Simulation summary

compound & symmetry & case & functional & remark & result \\
\hline
α-quartz O$_2$Si & - & Ga dopant on a Si site next to a Ga dopant on a Si site, charge -1, spin 1/2, about C1 symmetry, nucleus: O with 2 Ga at 1.90 to 1.92 Å, with the most spin & HSE & - & ¹⁷O hyperfine coupling (A$_{xx}$ + A$_{yy}$ + A$_{zz}$)/3 -48.5 MHz; anisotropic ¹⁷O hyperfine coupling constant b (A∥ = a + 2b) -137 MHz; ¹⁷O NQCC -15.0 MHz; EFG asymmetry parameter η 0.39; atomic spin population (Voronoi partitioning) 0.949 electrons; integrated s spin density inside the atomic PAW sphere 0.013 electrons \\
tetragonal O$_3$SrTi & - & Cd dopant on a Ti site, charge -1, spin 1/2, about C1 symmetry, nucleus: O with 2 Ti at 2.02 to 2.09 Å, 1 O at 2.24 Å and 2 Sr at 2.64 to 2.80 Å, with the most spin & DD-PBE0 on HSE06 geometries & this charge is never the stable one; some of the distortion may be the host's own & ¹⁷O hyperfine coupling (A$_{xx}$ + A$_{yy}$ + A$_{zz}$)/3 -50.0 MHz; anisotropic ¹⁷O hyperfine coupling constant b (A∥ = a + 2b) -75.5 MHz; ¹⁷O NQCC -7.48 MHz; atomic spin population (Voronoi partitioning) 0.479 electrons \\
OZn & - & Ag dopant on a Zn site next to a N dopant on an O site, charge -1, spin 1/2, about C3v symmetry, nucleus: O with 4 Zn at 1.98 Å, 5.41 Å from the atom with the most spin & r2SCAN on HSE06 geometries & in a test radical the isotropic part was over 25% off the all-electron value & ¹⁷O hyperfine coupling (A$_{xx}$ + A$_{yy}$ + A$_{zz}$)/3 -2.24 MHz; anisotropic ¹⁷O hyperfine coupling constant b (A∥ = a + 2b) -0.23 MHz \\
baddeleyite-type HfO$_2$ & - & Nb dopant on a Hf site next to a Sr dopant on a Hf site, charge 0, spin 1/2, about C1 symmetry, nucleus: O with 2 Hf at 2.03 to 2.09 Å, 1 O at 2.08 Å and 1 Sr at 2.37 Å, with the most spin & HSE & this charge is never the stable one & ¹⁷O hyperfine coupling (A$_{xx}$ + A$_{yy}$ + A$_{zz}$)/3 -54.6 MHz; anisotropic ¹⁷O hyperfine coupling constant b (A∥ = a + 2b) -88.9 MHz; ¹⁷O NQCC -8.84 MHz; EFG asymmetry parameter η 0.29; atomic spin population (Voronoi partitioning) 0.544 electrons; integrated s spin density inside the atomic PAW sphere 0.010 electrons \\
ordered Hf$_{0.5}$Zr$_{0.5}$O$_2$ & Pc & C dopant on an O site next to a Ta dopant on a Hf site, polar orthorhombic phase, Hf and Zr in alternate (001) planes, charge 0, spin 1/2, on the O site with 2 Hf and 1 Zr at a mean 2.11 Å, about C1 symmetry, nucleus: O with 1 Hf at 2.13 Å, 2 Zr at 2.15 to 2.28 Å and 1 Ta at 2.21 Å, 2.73 Å from the atom with the most spin & r2SCAN on HSE06 geometries & this charge is never the stable one; in a test radical the isotropic part was over 25% off the all-electron value & ¹⁷O hyperfine coupling (A$_{xx}$ + A$_{yy}$ + A$_{zz}$)/3 -24.6 MHz; anisotropic ¹⁷O hyperfine coupling constant b (A∥ = a + 2b) -6.56 MHz \\
monoclinic O$_2$Zr & P2$_1$/c & vanadium dopant on a Zr site, charge -2, spin 3/2, about C1 symmetry, nucleus: O with 3 Zr at 2.10 to 2.23 Å and 1 V at 2.26 Å, 2.26 Å from the atom with the most spin & PBEsol on HSE06 geometries & - & ¹⁷O hyperfine coupling (A$_{xx}$ + A$_{yy}$ + A$_{zz}$)/3 -1.46 MHz; anisotropic ¹⁷O hyperfine coupling constant b (A∥ = a + 2b) 0.72 MHz; ¹⁷O NQCC 0.46 MHz; atomic spin population (Voronoi partitioning) 0.036 electrons \\
α-Al$_2$O$_3$ & - & Nb dopant on an Al site, charge -1, spin 3/2, about C3 symmetry, nucleus: O with 3 Al at 1.79 to 1.93 Å and 1 Nb at 2.11 Å, 2.11 Å from the atom with the most spin, mean of 3 alike & HSE & - & ¹⁷O hyperfine coupling (A$_{xx}$ + A$_{yy}$ + A$_{zz}$)/3 -0.22 MHz; anisotropic ¹⁷O hyperfine coupling constant b (A∥ = a + 2b) 1.73 MHz; ¹⁷O NQCC 2.18 MHz; EFG asymmetry parameter η 0.75; atomic spin population (Voronoi partitioning) 0.117 electrons; p contribution to the site's PAW-sphere spin magnetisation 0.024 electrons \\
anatase (O$_2$Ti) & - & Al dopant on a Ti site next to a F dopant on an O site, charge +1, spin 1/2, about C1 symmetry, nucleus: O with 3 Ti at 1.92 to 1.99 Å, 2.73 Å from the atom with the most spin & r2SCAN on HSE06 geometries & a lower, rearranged state exists; in a test radical the isotropic part was over 25% off the all-electron value & ¹⁷O hyperfine coupling (A$_{xx}$ + A$_{yy}$ + A$_{zz}$)/3 -10.6 MHz; anisotropic ¹⁷O hyperfine coupling constant b (A∥ = a + 2b) -7.80 MHz \\
MgO & - & Sc dopant on a Mg site next to a Ti dopant on a Mg site, charge +1, spin 1, about C2v symmetry, nucleus: O with 5 Mg at 2.08 to 2.12 Å and 1 Ti at 2.16 Å, 2.16 Å from the atom with the most spin, mean of 2 alike & DD-PBE0 on HSE06 geometries & - & ¹⁷O hyperfine coupling (A$_{xx}$ + A$_{yy}$ + A$_{zz}$)/3 0.87 MHz; anisotropic ¹⁷O hyperfine coupling constant b (A∥ = a + 2b) -1.13 MHz; atomic spin population (Voronoi partitioning) 0.037 electrons \\
hexagonal GeO$_2$ & - & Mg dopant on a Ge site, charge +1, spin 3/2, about C2 symmetry, nucleus: O with 2 Ge at 1.73 to 1.75 Å, 2.68 Å from the atom with the most spin, mean of 2 alike & r2SCAN on HSE06 geometries & a lower, rearranged state exists; the ground state is unsure; in a test radical the isotropic part was over 25% off the all-electron value & ¹⁷O hyperfine coupling (A$_{xx}$ + A$_{yy}$ + A$_{zz}$)/3 -2.51 MHz; anisotropic ¹⁷O hyperfine coupling constant b (A∥ = a + 2b) -4.34 MHz \\
cubic O$_3$Y$_2$ & Ia$\bar{3}$ & Ti dopant on an Y site, charge 0, spin 1/2, on the Y site with 6 O at a mean 2.28 Å, about S6 symmetry, nucleus: O with 1 Ti at 2.15 Å and 3 Y at 2.28 to 2.32 Å, 2.15 Å from the atom with the most spin, mean of 6 alike & HSE & - & ¹⁷O hyperfine coupling (A$_{xx}$ + A$_{yy}$ + A$_{zz}$)/3 1.72 MHz; anisotropic ¹⁷O hyperfine coupling constant b (A∥ = a + 2b) -1.95 MHz; ¹⁷O NQCC -1.49 MHz; EFG asymmetry parameter η 0.24; atomic spin population (Voronoi partitioning) 0.011 electrons \\
beta-Ga$_2$O$_3$ & C2/m & Be dopant on a Ga site next to a Mg dopant on a Ga site, charge -1, spin 1/2, on the Ga site with 4 O at a mean 1.84 Å and the Ga site with 6 O at a mean 2.00 Å, about C1 symmetry, nucleus: O with 3 Ga at 1.86 to 1.96 Å, 2.61 Å from the atom with the most spin & DD-PBE0 on HSE06 geometries & - & ¹⁷O hyperfine coupling (A$_{xx}$ + A$_{yy}$ + A$_{zz}$)/3 -19.9 MHz; anisotropic ¹⁷O hyperfine coupling constant b (A∥ = a + 2b) -14.6 MHz; ¹⁷O NQCC 4.43 MHz; atomic spin population (Voronoi partitioning) 0.081 electrons \\
hexagonal La2O3 & P-3m1 & Ge on La's site next to Si on La's site, charge -1, spin 1/2, about C1 symmetry, nucleus: O with 1 Ge at 1.95 Å and 3 La at 2.40 to 2.43 Å, 1.95 Å from the atom with the most spin & HSE & this charge is never the stable one & ¹⁷O hyperfine coupling (A$_{xx}$ + A$_{yy}$ + A$_{zz}$)/3 -3.84 MHz; anisotropic ¹⁷O hyperfine coupling constant b (A∥ = a + 2b) -7.81 MHz; ¹⁷O NQCC -3.10 MHz; EFG asymmetry parameter η 0.06; atomic spin population (Voronoi partitioning) 0.059 electrons; integrated s spin density inside the atomic PAW sphere 0.001 electrons \\
bixbyite In$_2$O$_3$ & - & Hf dopant on an In site next to an O self-interstitial, charge 0, spin 1/2, on the In site with 6 O at a mean 2.19 Å, about C1 symmetry, nucleus: O with 3 In at 2.11 to 2.23 Å and 1 Hf at 2.16 Å, 2.49 Å from the atom with the most spin & DD-PBE0 on HSE06 geometries & this charge is never the stable one & ¹⁷O hyperfine coupling (A$_{xx}$ + A$_{yy}$ + A$_{zz}$)/3 -6.84 MHz; anisotropic ¹⁷O hyperfine coupling constant b (A∥ = a + 2b) -4.33 MHz; ¹⁷O NQCC -0.97 MHz; atomic spin population (Voronoi partitioning) 0.022 electrons \\
GaInO$_4$Zn & P2/m & Mn dopant on a Ga site, Ga and Zn ordered in rows, charge -1, spin 5/2, about Cs symmetry, nucleus: O with 1 Mn at 2.08 Å and 3 In at 2.15 to 2.18 Å, 2.08 Å from the atom with the most spin & r2SCAN on HSE06 geometries & in a test radical the isotropic part was over 25% off the all-electron value & ¹⁷O hyperfine coupling (A$_{xx}$ + A$_{yy}$ + A$_{zz}$)/3 -9.71 MHz; anisotropic ¹⁷O hyperfine coupling constant b (A∥ = a + 2b) -0.77 MHz \\
rutile O$_2$Sn & - & Cr dopant on a Sn site, charge -1, spin 3/2, about D2h symmetry, nucleus: O with 3 Sn at 2.06 Å, 3.81 Å from the atom with the most spin, mean of 4 alike & HSE & - & ¹⁷O hyperfine coupling (A$_{xx}$ + A$_{yy}$ + A$_{zz}$)/3 -1.03 MHz; anisotropic ¹⁷O hyperfine coupling constant b (A∥ = a + 2b) -0.21 MHz; ¹⁷O NQCC 6.50 MHz; EFG asymmetry parameter η 0.07; atomic spin population (Voronoi partitioning) 0.002 electrons; p contribution to the site's PAW-sphere spin magnetisation 0.002 electrons \\